First-principles data

With PBE0-D3(BJ), we obtain for the gas-phase reaction Mo(OEt)4 → Mo(OH)(OEt)3 + C2H4 (remark: not checked against measurements) a single-step barrier height in enthalpy at 298 K of 251.1 kJ/mol and an entropy of activation at 298 K and 1 bar (one step) of 12 J/(mol K).
With PBEsol at r²SCAN's lattice, we obtain for the N interstitial (N_i) in bixbyite In2O3 (charge +3, C2 symmetry, local vibrational mode: the highest of 3) (remark: its lab check passed, but had no case like this) a ν_harm of 1222 cm^-1.
Calculations on a Zn atom (bonded to 3 O; to 4 O without the defect; 1.56 Å from the defect) at an O vacancy (charge 0; the missing O was bonded to 3 In and 1 Zn; nearest metals Zn at 1.6 Å, In at 1.6 Å, In at 2.3 Å, In at 2.5 Å and Ga at 3.6 Å) in amorphous InGaZnO4 with DFT (r2SCAN) (remark: such values missed their lab check; a learned potential made the glass) yield a C_Q(⁶⁷Zn) of -16.6 MHz and an EFG tensor asymmetry of 0.65.
With transition-state theory on optB88-vdW//r²SCAN+rVV10, we obtain for 3-hexyne adsorbed on bare W(110) slab (1.13 nm² surface unit cell, gas-phase pressure of 10 Pa) (remark: not checked against measurements) a log10 of the fractional coverage of physisorbed or chemisorbed intact molecules in equilibrium with the gas at 250 °C, not counting reactions of 0.0.
With DFT (r2SCAN), we obtain for a regular C-C bond near the SiO2/4H-SiC interface (polar faces, model 4) (1.1 Å into the 4H-SiC from interface 1, the Si face, (0001), of 4H-SiC against SiO2, total charge 0, reaction: C-C + H2 → C-H + H-C) (remark: one path at one site in one model; not checked against measurements) a formation energy of the initial state from the neutral site and gas-phase H2 of 0.14 eV, an ETS relative to neutral site + H2(g) of 3.44 eV and a ΔEFS vs. neutral site + H2(g) of -0.08 eV.
Calculations on the Σ3 (11 11 -4)/(1 1 16) [1-10] asymmetric tilt GB in bcc Mo with DFT (PBEsol) (remark: not checked against measurements) yield a work of separation, W_sep of 5.53 J m⁻².
With r²SCAN+rVV10, we obtain for wurtzite Al0.75Sc0.25N:O with 6.25% anion-site substitution and 2.08% of cation sites vacant for charge compensation ((0001) film, +2% biaxial strain, one Al35Sc12N45O3 SQS, single-domain) a frozen-ion piezoelectric stress coefficient e33 of -0.36 C/m², an e33, ionic part of 2.93 C/m² and an elastic constant C33 without internal-strain relaxation of 359 GPa.
Calculations on a vacuum-separated HfO2 (112) slab containing 8 cation planes and constructed from the tetragonal structure (space group P42/nmc) (O exchanged for NH on both surfaces at 1 per 36 Å² each, indexed to lattice parameters 3.6, 3.6 and 5.2 Å) with one-shot HSE06 on r²SCAN+rVV10 orbitals and geometries (remark: not checked against measurements; it may have no barrier to the lower form; sensitive to the arrangement of H; only metastable) yield a ΔIP vs. bare film (bulk VBM reference, mean of both surfaces) of 1.10 eV.
Calculations on the band of the C-H stretch of CH2 bonded to C and N (the higher in wavenumber of 2 such; one mode per cell) at the reacting site before the step O-H* + O-Hf(NEtMe)3* → (O)2Hf(NEtMe)2* + HNEtMe (earlier: Hf(NEtMe)4 binds at O-H and loses NEtMe as HNEtMe) on OH-terminated amorphous SiO2 (4.1 OH nm⁻²) (supercell cross-section 1.5 nm²) with DFT (PBEsol) (remark: one small patch, and a learned potential made the glass) yield an average interatomic distance in the bonds that stretch of 1.112 angstrom.
With HSE06 ΔSCF on r²SCAN+rVV10 geometries, we obtain for an Al atom (in AlCl2; bonded to 2 Cl, and to 3 O of the surface) of the adsorbed product of the step O-H* + AlCl3 → O-AlCl2* + HCl on hydroxylated α-Al2O3(0001) (15.3 bridging OH/nm²) (surface concentration Γ = 0.73 nm⁻²) (remark: its lab check passed, but had no case like this; its calibration, in a metal, may not carry over; the product may have lower forms) an EB(Al 2p3/2) (adsorbate-free surface E_vac = 0, calibrated to one experimental line) of 78.61 eV.
Calculations on thermal atomic layer deposition of Mo3Si from MoOCl4 followed by SiH2Cl2 on the Si-terminated Mo3Si(110) surface (doses: 10 Pa for 2 s then 100 Pa for 10 s, with 5 s purges) with a mean-field microkinetic model on optB88-vdW//rev-vdW-DF2 (worse than guessing on published processes) (remark: this model missed its lab check; some by-products' volatility is assumed; saturation is unsure, as dense layers rebuild the surface; no growth of Mo3Si, with solid SiO2 favoured; that may be false, as this functional puts deposition too far uphill; the amount may depend on the film's assumed reach) yield a net Mo loading per cycle at T = 100 °C of 0.00 atoms/nm², a net Si loading per cycle at T = 100 °C of 0.00 atoms/nm², a net Mo loading per cycle at T = 200 °C of 0.00 atoms/nm² and a net Si loading per cycle at T = 200 °C of 0.00 atoms/nm².
With r²SCAN+rVV10, we obtain for Pd_2 on Ru(0001)-(2×2)-O (0.25 ML, hcp sites) (putative global minimum, unreacted with the surface) (remark: this method missed its lab check; the slab's magnetism may be an artefact) an energy gain per atom on clustering of isolated adatoms (positive if clustering is favorable) of 0.04 eV, an adatom detachment energy (one atom, final state an isolated adatom) of 0.08 eV and an E_bind per atom, free-atom reference (positive = stable) of 3.73 eV.
With DFT (r2SCAN), we obtain for Co replacing Si (Co_Si) in zinc-blende Si0.5Ge0.5 in F-43m, No. 216 (ordered compound, not a random alloy, M_tot(q = -1) = 2 μB, M_tot(q = -2) = 3 μB) (remark: such energies were too low in their lab check) a vertical photoluminescence energy for electron capture at charge -1 of 0.12 eV, an E_opt (vertical), electron photoionization to the conduction band from charge -2 of 0.25 eV, a vertical luminescence energy for valence-band hole capture, initial defect charge -2 of 0.52 eV and a vertical photoionization energy for hole emission from charge state -1 of 0.66 eV.
Calculations on the gas-phase reaction MoOF4 + cyclo[OSiH2OSiH2OSiH2] → MoO(OSiH2OSiH2OSiH2F)F3 (second reactant: a molecular model of a siloxane ring of three Si; surface modeled: silica) with ωB97X-D3(BJ) (remark: the new group bends back onto the metal, which a surface may not allow) yield a Mo–F distance in the product (broken bond) of 2.54 angstrom, a Mayer's bond order for the ruptured molybdenum-fluorine bond in the reaction product of 0.15, a product Mo-O bond length (bond formed by the reaction) of 1.84 angstrom, a Mo–O Mayer bond order in the product (new bond) of 0.98, a product Si-F bond length (bond formed by the reaction) of 1.64 angstrom and a Si–F Mayer bond order in the product (new bond) of 0.91.
Calculations on an O atom (bonded to 2 In and 2 Zn; to 3 In and 1 Zn without the defect; 2.02 Å from the defect) at an O vacancy (charge +2; the missing O was bonded to 2 In and 2 Zn; nearest metals Zn at 2.1 Å, In at 2.4 Å, In at 2.5 Å, Zn at 2.5 Å and In at 3.2 Å) in amorphous 3:1:2 indium-gallium-zinc oxide with DFT (r2SCAN) (remark: such values missed their lab check; a learned potential made the glass) yield a NQCC C_Q for ¹⁷O of 2.09 MHz and an EFG tensor asymmetry of 0.82.
Calculations on Li replacing Sn (Li_Sn) in α-SnO in P4/nmm, No. 129 with DD-RSH-CAM yield a Li–O nearest-neighbour bond length for charge -1 of 2.01 angstrom and a magnitude of the Li displacement from its lattice site for defect charge -1 of 0.71 angstrom.
With DFT (PBEsol), we obtain for Sn4P3 in R-3m (r2SCAN structure) a ⟨vF⟩ of 8.87 ×10⁵ m/s.
Calculations on polar orthorhombic (Pca21) ZrO2 with La on 6.25% of the cation sites and Ta on 6.25% of the cation sites (stress-free, one quasi-random Zr28La2Ta2O64 cell, single domain, axis 1 the long one and 3 along the polarization as counted from fluorite) with DFT (LDA) (remark: not checked against measurements) yield a stiffness tensor element c11 of 375 GPa, a stiffness tensor element c22 of 384 GPa, a stiffness tensor element c33 of 352 GPa, a stiffness tensor element c23 of 135 GPa, a stiffness tensor element c13 of 125 GPa and a stiffness tensor element c12 of 160 GPa.
With DFT (PBEsol), we obtain for the band of the twist of CH2 bonded to C and S (mixed with the rock of CH3 bonded to C; the higher in wavenumber of 2 such; one mode per cell) at the reacting site after the step EtSH → SEt* + H* (EtSH dissociates at a bond to H) on Co(0001) (clean) (supercell cross-section 0.8 nm²) (remark: not checked against measurements; the product may have lower forms) an IIR per cell (E ⊥ surface) of 0.0 km/mol.
Calculations on Al(CH3CH(CH2)CH3)Cl2 on the Al/Co-terminated CoAl(110) surface with rev-vdW-DF2 (remark: some starts fell apart, so it may be short-lived) yield a nearest surface Co distance from adsorbate Al of 2.35 angstrom, a shortest adsorbate-surface Al-Al bond length of 3.12 angstrom, a nearest surface Co distance from adsorbate Cl of 2.37 angstrom, an intra-adsorbate Al–C bond length of 2.00 angstrom, a C–C bond distance in the adsorbate of 1.53 angstrom and an intra-adsorbate C–H bond length of 1.16 angstrom.
Calculations on an O atom (bonded to 1 In and 2 Ga; 2.86 Å from the defect) at interstitial H (charge -1; as H on metal; nearest metals Zn at 1.6 Å, Ga at 1.8 Å, Ga at 2.7 Å, Ga at 3.4 Å and Ga at 3.4 Å) in amorphous 1:4:1 indium-gallium-zinc oxide with DFT (r2SCAN) (remark: not checked against measurements; a learned potential made the glass; usually not the lowest form at this charge; without the cell's charged background, about 0.2 eV higher per unit of positive charge; with the core hole its sign may differ) yield an initial-state ΔBE(O 1s) vs. the O mean in the defect-free film of -0.58 eV and a defect-induced initial-state shift in the O 1s binding energy of the same atom of 0.02 eV.
Calculations on the gas-phase dissociation RuO2F⁺ → RuOF + O⁺ with ωB97M-V//ωB97X-D3(BJ) (remark: not checked against measurements; the double hybrid and the other functionals disagree; a ground state's spin is unsure) yield an energy of dissociation at 0 K of 7.10 eV.
Calculations on C replacing S (C_S) in 2H-WS2 in P63/mmc, No. 194 with DD-RSH-CAM yield a zero-phonon line for electron capture in charge state 0 of 0.96 eV, a relaxation energy for electron capture in charge state 0 of 0.08 eV, a mean phonon energy of the q → q − 1 electron-capture transition with q = 0 of 62 meV, a lower-bound Huang-Rhys factor for capture of an electron by the defect with charge 0 of 1.2, a classical activation energy for non-radiative electron capture by a centre of charge 0 of 2.61 eV and a peak emission energy Eem for electron capture at charge 0 (if radiative) of 0.89 eV.
With PBEsol with spin-orbit coupling, we obtain for single-layer NbOBr2 with the NbOI2-type structure (at -2% strain along the halogen-bridged axis with the other axis held, relaxed from a polar start) (remark: not checked against measurements) an Ev(S) vs. top-surface vacuum level of -5.635 eV and an energy of the conduction band bottom at Y with the top-side vacuum level set to zero of -4.836 eV.